We ran DFT-r2SCAN on Ge [P63/mmc] (hexagonal-diamond structure, in tension along [0001], other stresses relaxed) and found that its strain energy (at 15% tensile strain) is 195.9 meV/atom, its strain energy (at 17.5% tensile strain) is 247.2 meV/atom, its strain energy (at 20% tensile strain) is 298.2 meV/atom and its strain energy (at 22.5% tensile strain) is 346.4 meV/atom. We ran a mean-field microkinetic model on r²SCAN+rVV10//rev-vdW-DF2 (worse than guessing on published processes) on Mo2N deposited by thermal ALD (MoO2Cl2 pulse, then (CH3)3CNH2 pulse) on Mo/N-terminated β-Mo2N(001) (doses: 10 Pa for 2 s then 100 Pa for 10 s, with 5 s purges) (remark: this model missed its lab check; the model lacks some of a nitride's states, so a lack of growth may be false; no growth of Mo2N, with solid MoO2 favoured; that may be false, as this functional puts deposition too far uphill) and found that its net Mo growth per cycle (400 °C) is 0.00 atoms/nm² and its net N growth per cycle (400 °C) is 0.00 atoms/nm². When P in place of Al at the coincident-lattice interface between the Al-terminated (001) face of θ-CuAl2 and the Ta-terminated (0001) face of WC-type TaN (areal solute density 1/1.08 nm⁻², commensurate 3:15 surface cells, θ = 15°, ε(TaN) = 0.1%, -3.7%) is calculated with DFT-r2SCAN (remark: not checked against measurements; an idealized interface, with no sites tried inside the TaN; may depend strongly on the coverage; the host has moments that may be an artifact; the conductor would break within itself first; the fracture surfaces are metastable), the free-surface segregation energy from a substitutional site in bulk CuAl2 (negative if bound) (solute on the TaN fracture surface) is -2.93 eV. We ran r²SCAN+rVV10 on the reaction Si-O + H2S → Si-SH + H-O of one molecule with one Si-O bond in a-HfSiO4 (one typical bond, r = 1.62 Å, θ(Si–O–Si) = 138°, nearest neighbors of attacked Si: 4 O, of leaving O: 2 Si) (remark: not checked against measurements; a learned potential made the glass; the search is unsure in glasses with a metal) and found that its energy of the molecule beside the bond before it reacts (relative to the free gas and the empty glass) is -0.01 eV. When a Hf atom (in a molecule with no bond to the surface; bonded to 3 N and 5 C) of intact adsorbed HfCp(NMe2)3 on (0001) surface of β-Si3N4 with NH2 and NH coverages of 6.0 and 6.0 nm⁻² (adsorbate coverage of 0.67 per nm²) is calculated with r²SCAN on r²SCAN+rVV10 geometries, the Bader charge of Hf (ground state) is 2.28 e, the Bader charge of Hf (with the core hole, counting its charge) is 2.23 e and the adsorbate's gain of Bader electrons with the core hole (which overstates the charge transfer) is 0.06. We ran optB86b-vdW on an AbA–BcB–AbA–CaC–AbA–BcB-stacked 6-layer WSe2 slab (registry given bottom first, anions in caps) (remark: not checked against measurements) and found that its lattice constant (fixed at the lone layer's) is 3.297 Å, its electrostatic potential step (vacuum above minus below) is -50.7 mV and its out-of-plane 2D polarization (positive upward) is -0.449 pC/m. We ran r²SCAN-D4/SMD//B3LYP-D4 on the aqueous oxidation of the Si-Ge bond of Si(OH)-Ge at a corner of a ten-atom cage cut from silicon and capped with H, as on a (111) face, with Si elsewhere (a cluster model of SiGe) by H2O2 (stepwise oxidation mechanism, 3 additional explicit waters, etchant concentration 1 mol/L) (remark: this method missed its lab check; in ωB97M-V/SMD it lies below a neighboring minimum, so is no barrier from that side) and found that its Gibbs energy of the first transition state relative to the separated reactants (Si-O forms and H transfer, 25 °C) is 56.9 kJ/mol. When an ordered monolayer of the phosphonic acid C12H24F3O3P (R-PO(OH)2 → RPO3H* + H*, R = 12,12,12-trifluorododecyl, H* on a surface anion) on bare rutile TiO2(110) (3.49 × 10¹⁴ molecules/cm², 2 per cell) is calculated with optB88-vdW on rev-vdW-DF2 geometries (remark: not checked against measurements; sensitive to the slab's thickness; protons moved, so the layer isn't quite the equation's product), the reaction energy per molecule (from the uncoated surface and the gas, negative if favourable) is -3.89 eV. When the etch step (*Si)2(*SiH)Si(NH2) + HBr(g) → (*Si)2SiBr(NH2) + *SiH2 (HBr breaking the Si-Si dimer bond) on Si(100)-(2×1), with one NH2 and one H on each dimer, and every NH2 on the same side of the row (1.18 nm² cell) is calculated with rev-vdW-DF2//r²SCAN+rVV10 (remark: r2SCAN+rVV10 missed its lab check on barriers; a higher saddle may lie on the way), the transition-state energy (relative to the separated reactants) is 0.29 eV and the reverse barrier is 1.32 eV. We ran DFT-HSE06 on monoclinic (P21/c) Hf0.5Zr0.5O2 with Tb on 18.8% of the cation sites and compensating vacancies on 4.69% of the O sites (stress-free, one quasi-random Hf13Zr13Tb6O61 cell) (remark: not checked against measurements) and found that its mean optical permittivity is 4.22. When Mg on Al's site next to interstitial H in wurtzite AlN [P63mc] (net spin 0 μB at charge 0 and 1 μB at charge -1, in a metastable form at charge -1) is calculated with DD-r²SCAN + one-dimensional multiphonon theory with HSE06 coupling (remark: one charge is never the lowest (negative U); one vibration describes it poorly; such values missed their lab check badly, and real capture can be far faster), the direct multiphonon capture cross-section at 300 K (electron capture at charge 0) is 5.3e-17 cm². When a single interstitial K atom in a-Ti35Al15N50 (starting positions at the largest voids, after relaxation, mean over sites) is calculated with DFT-r2SCAN (remark: not checked against measurements; a learned potential made the glass), the solution energy (against bulk K) is 2.14 eV. We ran r²SCAN ΔSCF on the vacancy-Mg pair (V_{O}–Mg_{Ti}) in tetragonal O3SrTi [I4/mcm] (charge 0, on the O site with 2 Ti at 1.96 Å and 4 Sr at 2.76 Å, atom: O with 1 Ti at 1.86 Å, 1 Mg at 1.99 Å and 4 Sr at 2.67 to 2.89 Å, 2.0 Å from the defect) (remark: such values missed their lab check) and found that its core-level O 1s binding-energy shift (relative to the same site in the perfect crystal) is -0.10 eV, its core-level O 1s binding-energy shift (relative to the mean over O's sites in the perfect crystal) is -0.10 eV, its initial-state part of the O 1s shift (relative to the same site in the perfect crystal) is -0.23 eV and its final-state (screening) part of the O 1s shift (relative to the same site in the perfect crystal) is 0.13 eV. When the band of the Si-O stretch of OH bonded to Hf and Si (one mode per cell) at the reacting site before the step O-Hf(OMe)3* + H2O → O-Hf(OH)(OMe)2* + MeOH (earlier: Hf(OMe)4 monomer binds at O-H and loses OMe as MeOH) on α-cristobalite SiO2(101) with 4.9 single silanols per nm² (1.6 nm² cell) is calculated with DFT-PBEsol (remark: such values missed their lab check in r2SCAN+rVV10), the harmonic wavenumber is 835 cm-1. When an ordered monolayer of the alcohol C10H5F17O (R-OH → RO* + ½ H2, R = 1H,1H,2H,2H-perfluorodecyl) on bare Ta(110) (2.61 molecules per nm², 1 per cell) is calculated with BEEF-vdW on rev-vdW-DF2 geometries (remark: not checked against measurements), the reaction energy per molecule (from the uncoated surface and the gas, negative if favourable) is -2.79 eV and the work function of the uncoated surface is 5.01 eV. When interstitial H near the interface of Al2O3 on Si(001) (0.0 Å into the amorphous Al2O3 from interface 2, the lower (001) face of Si against Al2O3, bonded to 1 Si at charge +1, bonded to 1 Si at charge -1) is calculated with DFT-r2SCAN (remark: one site in one model; shallow levels aren't counted), the stable charge across the gap of Si is -1 e. We ran RPBE on Cu solute at a symmetric Σ11 (113)/[1-10] tilt boundary in BCC Mo (solute coverage of 1.01 nm⁻²) (remark: the same calculation in r2SCAN missed its lab check) and found that its segregation energy from its most stable site in bulk Mo (negative if bound) (most stable site) is -0.87 eV. We ran DFT-HSE06 on the O-Y pair (O_{i}–Y_{Al}) in α-Al2O3 [R-3c] (charge -1, spin 1/2, about C1 symmetry, nucleus: O with 2 Al at 1.85 Å, 1 O at 1.86 Å and 1 Y at 2.18 Å, part of the defect, 1.86 Å from the atom with the most spin) (remark: this charge is never the stable one) and found that its net p spin on the atom (in its PAW sphere) is 0.377 electrons. We ran a mean-field microkinetic model on optB88-vdW//rev-vdW-DF2 (worse than guessing on published processes) on thermal ALD of CoAl on Al/Co-terminated CoAl(110) from CoCl2, then AlH(CH3)2 (doses: 10 Pa for 2 s then 100 Pa for 10 s, with 5 s purges) (remark: this model missed its lab check; growth may be false or begin too cold, as the functionals may put it too far downhill; growth from the precursor alone may be false; some by-products' volatility is assumed; self-limited growth, with solid C favoured) and found that its net Al growth per cycle (200 °C) is 1.1 atoms/nm² and its net Co growth per cycle (200 °C) is 1.1 atoms/nm². When a Ga atom (bonded to 4 O at 1.77 to 1.93 Å) in a-In-Ga-O (cation ratio In:Ga = 1:2) (defect-free, melt-quenched sample 7) is calculated with LAK on r²SCAN geometries (remark: such values missed their lab check; a learned potential made the glass), the quadrupole coupling C_Q of ⁷¹Ga is -21.6 MHz. When Cu segregated at the Σ9 (114)[1-10] symmetric tilt grain boundary in fcc Ir (Ir substitutional site, 1.6 Å off the boundary plane, 1 solute/1.25 nm²) is calculated with DFT-r2SCAN (remark: this method missed its lab check), the segregation energy from a substitutional site in bulk Ir (negative if bound) is -0.30 eV. We ran RPBE on r²SCAN geometries on a single interstitial La atom in a-Ta50Si20N30 (starting positions at the largest voids, after relaxation, mean over sites) (remark: not checked against measurements; a learned potential made the glass; an estimate, as the glass settled further at some sites) and found that its solution energy (against bulk La) is 0.83 eV. We ran rev-vdW-DF2 on SiH4 adsorbed on Rh(211) precovered with 5.6 Cl per nm² (1.07 nm² cell) (remark: this method missed its lab check on clean surfaces; an adsorbed state may be short-lived; only a state on top of the layer, and a chemisorbed one may have been missed; it may split as it lands) and found that its adsorption energy (negative if bound) is -0.18 eV. When B on Si's site next to N on O's site in Si2N2O [Cmc21] (charge -1, spin 1/2, about C1 symmetry, nucleus: Si with 4 N at 1.69 to 1.75 Å, 1.69 Å from the atom with the most spin) is calculated with DD-PBE0 on HSE06 geometries (remark: the isotropic part lacks core polarization), the isotropic ²⁹Si hyperfine coupling a is 39.6 MHz and the axial ²⁹Si hyperfine coupling b (A∥ = a + 2b) is -1.69 MHz.